{"formula": "Mg₅CdGa₂", "sg": "Amm2", "xc": "PET-OMat-S (machine-learned potential)", "remark": "doubtful: the cell and its end members may not have kept one structure", "E_mix (ref. Mg₃Ga and Cd₃Ga, both Cmcm) [meV/atom]": -17.16}